Calculated properties

BaIr2Ge2 (No. 139) by r2SCAN+rVV10 => magnetic moment per atom 0.00 μB per atom